wurtzite GaN with Zn on 8.33% of the cation sites and Si on 8.33% of the cation sites, (0001) film at +2% biaxial strain, one quasi-random Ga40Zn4Si4N48 cell / r²SCAN (remark: not checked against measurements) / static relative permittivity ε_r normal to c at constant strain: 10.64 / c-axis static dielectric constant, strain-clamped: 11.21